amorphous InGaZnO4 (cooled at 270 K/ps), metal with a share of the trapped electrons at interstitial H (charge -1; with two electrons trapped on metals) by HSE06 ΔSCF on r2SCAN geometries (remark: not checked against measurements; a learned potential made the glass; some sites include a lasting rearrangement of the glass; most sites are probably less stable than at charge +1) -> scatter (1σ) of the core-level Ga 2p binding-energy shift (over 8 sites where that is Ga) 0.27 eV